DFT results

| formula | system | method | result |
|---|---|---|---|
| aqueous [La(C2H4O7P2)(H2O)5]⁻ | distorted dodecahedral, singlet, ligand bound by 3 phosphoryl O, protonated at alcohol O; ligand, in any protonation state: 1-hydroxyethane-1,1-diphosphonate | ωB97M-V/SMD//B3LYP-D4 with no outer waters | HOMO eigenvalue -8.826 eV; lowest unoccupied MO energy (orbital may be spatially diffuse) 0.427 eV; continuum solvation energy -710.8 kJ mol⁻¹; μ about the COM 39.58 D |
| [Hf(C6H4O2)(OH)2(H2O)2] species in an aqueous medium | distorted octahedral, singlet, ligand bound by 2 phenolic O; ligand, in any protonation state: catecholate | ωB97M-V/SMD//B3LYP-D4 with no outer waters | HOMO eigenvalue -7.671 eV; lowest unoccupied MO energy (orbital may be spatially diffuse) 0.603 eV; continuum solvation energy -200.7 kJ mol⁻¹; net dipole moment 14.54 D |
| [CrO2F(OH)] species in an aqueous medium | tetrahedral, singlet | ωB97M-V/SMD//B3LYP-D4 with no outer waters | HOMO eigenvalue -12.157 eV; lowest unoccupied MO energy (orbital may be spatially diffuse) -1.900 eV; continuum solvation energy -34.5 kJ mol⁻¹; net dipole moment 3.53 D |
| aqueous [WO2(C6H6O7)(OH)]⁻ | distorted octahedral, singlet, ligand bound by 1 alcohol O and 2 carboxyl O, protonated at carboxyl O ×2; ligand, in any protonation state: citrate | ωB97M-V/SMD//B3LYP-D4 with no outer waters | HOMO eigenvalue -10.041 eV; lowest unoccupied MO energy (orbital may be spatially diffuse) 0.829 eV; continuum solvation energy -310.5 kJ mol⁻¹; μ about the COM 14.50 D |
| [Zr(CH4N2O)(OH)4(H2O)] species in an aqueous medium | distorted octahedral, singlet, ligand bound by 1 carbonyl O; ligand, in any protonation state: urea | ωB97M-V/SMD//B3LYP-D4 with no outer waters | HOMO eigenvalue -10.235 eV; lowest unoccupied MO energy (orbital may be spatially diffuse) 0.636 eV; continuum solvation energy -182.4 kJ mol⁻¹; net dipole moment 14.67 D |